Simulation summary

Calculations on GaAlP2 (No. 156) (+2% biaxial strain in the (0001) plane, other dimensions held) with GFN1-xTB (tight binding) yield an energy relative to the unstrained structure of 8.965 meV atom⁻¹ and an average in-plane stress (tensile positive) of 3.115 GPa.

With GFN1-xTB (tight binding), we obtain for zincblende InP (No. 216) (+1.2% uniaxial strain along [110]) an energy relative to the unstrained structure of 0.849 meV atom⁻¹ and a uniaxial normal stress (compression negative) of 0.857 GPa.

Calculations on TiCd (No. 129) (+1% biaxial strain in the (001) plane) with vdW-DF-C09 (remark: doubtful) yield an energy relative to the unstrained structure of 1.806 meV atom⁻¹.

With LAK, we obtain for AlB2N2P (No. 156) (+0.75% biaxial strain in the (0001) plane) an energy relative to the unstrained structure of 1.360 meV atom⁻¹ and an average in-plane stress (tensile positive) of 3.486 GPa.

Calculations on NaZnAs (No. 129) (-2.25% biaxial strain in the (001) plane) with PET-MAD-S 1.6+D3(BJ) (machine-learned potential) yield an energy relative to the unstrained structure of 7.154 meV atom⁻¹ and an average in-plane stress (tensile positive) of -2.746 GPa.

Calculations on D022-TiGa3 (I4/mmm) (-0.5% biaxial strain in the (001) plane) with SevenNet-l3i5 (machine-learned potential) yield an energy relative to the unstrained structure of 0.491 meV atom⁻¹ and an average in-plane stress (tensile positive) of -0.992 GPa.

With GGA-PBEsol, we obtain for ceria (CeO2) (No. 225) (+0.75% biaxial strain in the (001) plane) an energy relative to the unstrained structure of 1.566 meV atom⁻¹ and an average in-plane stress (tensile positive) of 2.936 GPa.

Calculations on NiSi2 (Fm-3m) (+4.5% shear strain between [001] and [110]) with PET-OMAD-S (machine-learned potential) yield an energy relative to the unstrained structure of 4.275 meV atom⁻¹ and a shear stress of 2.375 GPa.

With PET-OMAD-S (machine-learned potential), we obtain for Na2O (Fm-3m) (-2% uniaxial strain along [001]) an energy relative to the unstrained structure of 1.734 meV atom⁻¹ and a uniaxial normal stress (compression negative) of -1.953 GPa.

With PET-OMAD-S (machine-learned potential), we obtain for Ga2AlN3 (No. 156) (+1% biaxial strain in the (0001) plane) an energy relative to the unstrained structure of 2.919 meV atom⁻¹ and an average in-plane stress (tensile positive) of 4.149 GPa.

Calculations on MgZnO2 (R3m) (+2.25% uniaxial strain along [11-20], other dimensions held) with PET-OMat-S (machine-learned potential) yield an energy relative to the unstrained structure of 3.851 meV atom⁻¹ and a uniaxial normal stress (compression negative) of 4.404 GPa.

Calculations on CaMg2As2 (P-3m1) (+1.5% biaxial strain in the (0001) plane) with GGA-PBEsol yield an energy relative to the unstrained structure of 3.848 meV atom⁻¹ and an average in-plane stress (tensile positive) of 1.778 GPa.

With vdW-DF-cx, we obtain for half-Heusler ScNiSb (+0.75% biaxial strain in the (001) plane) an energy relative to the unstrained structure of 1.565 meV atom⁻¹ and an average in-plane stress (tensile positive) of 1.756 GPa.

With GGA-PBEsol, we obtain for zincblende BeTe (+3.6% biaxial strain in the (110) plane, other dimensions held) an energy relative to the unstrained structure of 23.82 meV atom⁻¹ and an average in-plane stress (tensile positive) of 4.679 GPa.

Calculations on AlB2-type NbB2 (P6/mmm) (-2% uniaxial strain along [11-20]) with PET-MAD-S 1.6 (machine-learned potential) yield an energy relative to the unstrained structure of 4.517 meV atom⁻¹ and a uniaxial normal stress (compression negative) of -7.689 GPa.

Calculations on MgO (No. 225) (-1.5% biaxial strain in the (001) plane, other dimensions held) with MACE-MPA-0 (machine-learned potential) yield an energy relative to the unstrained structure of 5.077 meV atom⁻¹ and an average in-plane stress (tensile positive) of -5.884 GPa.

Calculations on Ga2AlAs3 (No. 119) (+2.25% uniaxial strain along [100], other dimensions held) with PET-MAD-S 1.6 (machine-learned potential) yield an energy relative to the unstrained structure of 4.453 meV atom⁻¹ and a uniaxial normal stress (compression negative) of 2.734 GPa.

Calculations on antifluorite Li2Se (+1% uniaxial strain along [111]) with GGA-PBEsol yield an energy relative to the unstrained structure of 0.373 meV atom⁻¹ and a uniaxial normal stress (compression negative) of 0.657 GPa.

With WC, we obtain for zincblende AlP (+1.6% biaxial strain in the (110) plane) an energy relative to the unstrained structure of 5.569 meV atom⁻¹ and an average in-plane stress (tensile positive) of 2.745 GPa.

With MACE-MPA-0 (machine-learned potential), we obtain for rhombohedral GeTe (+2% biaxial strain in the (0001) plane, other dimensions held) an energy relative to the unstrained structure of 6.508 meV atom⁻¹ and an average in-plane stress (tensile positive) of 1.765 GPa.

With PET-OMat-S+D3(BJ) (machine-learned potential), we obtain for GaAlO3 (R3m) (+1% biaxial strain in the (0001) plane) an energy relative to the unstrained structure of 1.832 meV atom⁻¹ and an average in-plane stress (tensile positive) of 2.607 GPa.

Calculations on rock-salt PbSe (Fm-3m) (-0.8% biaxial strain in the (001) plane) with GGA-PBEsol yield an energy relative to the unstrained structure of 1.802 meV atom⁻¹ and an average in-plane stress (tensile positive) of -1.244 GPa.

Calculations on cubic BN (+1% biaxial strain in the (001) plane) with PBE+D3(BJ) yield an energy relative to the unstrained structure of 3.049 meV atom⁻¹ and an average in-plane stress (tensile positive) of 8.616 GPa.

Calculations on L12 MgAg3 (-2.4% biaxial strain in the (001) plane) with WC (remark: doubtful) yield an energy relative to the unstrained structure of 3.732 meV atom⁻¹.